When hexagonal AgAlHfNi (space group P6_3mc) (at the lattice parameters of HfPdNiAl) is calculated with HSE12s, the electronic DOS in a window of about ±0.2 eV centered on the Fermi energy is 0.473 states/eV per atom.

We ran OFR2 on trigonal Co2NiSn2 (space group P3m1) and found that its electronic DOS in a window of about ±0.2 eV centered on the Fermi energy is 0.970 states/eV per atom.

When ScCdAu4 (space group F-43m) is calculated with r²SCAN, the electronic DOS in a window of about ±0.2 eV centered on the Fermi energy is 0.602 states/eV per atom.

When tetragonal GeSi3TiW (space group P4mm) is calculated with r2SCAN+SOC, the electronic DOS in a window of about ±0.2 eV centered on the Fermi energy is 0.309 states/eV per atom.